Calculated properties

Q: What does r²SCAN+rVV10 give for the reaction B-O + H2O → B-OH + H-O of one molecule with one B-O bond in borophosphosilicate glass with three B and two P to 14 Si (modelled as Si28B6P4O75) (at one 1.37 Å bond picked as typical, with the attacked B bonded to 3 O, and the leaving O to 1 B and 1 Si at an angle of 138° to the bond, with the molecule beside it, before it reacts) (remark: the glass is a bond-switching model)?
A: The d(B–O) between the attacked and leaving atoms is 1.38 Å, the distance between the attacked B and the O of the molecule is 2.82 Å, the d(O_molecule–H_transferred) is 0.97 Å and the O(leaving)–H(transferred) distance is 4.07 Å.